{"formula": "HfNAt", "case": "P substituting for N (P_{N}) in a sheet, substituted fraction x = 1/8", "xc": "GGA-PBEsol", "substitution energy [eV]": 3.1}